formula & space group & case & lab value & method & result \\
\hline
CuIIn$_{2}$Te$_{3}$ & Cm & - & - & r2SCAN+rVV10 & density 5.63 g/cm³; energy above competing phases 22 meV/atom; cohesive energy 3.02 eV/atom \\
vacancy-ordered double perovskite cesium chlorostannate & - & - & - & r2SCAN+rVV10 & energy of formation -1.88 eV per atom \\
chalcopyrite silver selenogallate & - & - & density = 5.84 g/cm³ (chalcopyrite, X-ray), cohesive energy = 3.651 eV per atom (mass spectrometry) & DFT-r2SCAN & density 5.60 g/cm³; energy above competing phases -39 meV/atom; cohesive energy 3.23 eV/atom \\
LuTe$_{2}$Tl & R$\bar{3}$m & - & - & DD-r2SCANH with spin-orbit coupling & calculated band gap 1.05 eV \\
hexagonal Mn5Si3 & P63/mcm & double counting: fixed, kelvin: 600 & - & PBEsol+DMFT at 600 K with a fixed double counting & magnetic ions' share of the states at the poorer edge of the gap by DMFT, taken as 0 if there is no gap or a wide band sets it 0.0 % \\
Ba2BiI & R-3m & - & - & r2SCAN+rVV10 & energy of formation -1.58 eV per atom \\
Ag$_{2}$S$_{3}$Si & Cmc2$_{1}$ & - & - & DFT-r2SCAN & volume 21.3 Å³ per atom \\
Na$_{2}$TiCl$_{6}$ (sodium hexachlorotitanate(IV)) & Fm$\bar{3}$m & - & - & r2SCAN+rVV10 & net moment 0.00 μB per atom \\
vacancy-ordered double perovskite Rb2ZrCl6 & Fm-3m & - & - & DFT-HSE06 & calculated band gap 4.84 eV \\
Sr2PI & R-3m & - & - & r2SCAN+rVV10 & bulk modulus 33 GPa \\
Ag2ZnI4 & I-42m & - & - & DFT-r2SCAN & energy of formation -0.48 eV per atom \\
Cu$_{2}$Sn$_{2}$Sr & I4/mmm & - & - & DFT-r2SCAN & net moment 0.00 μB per atom \\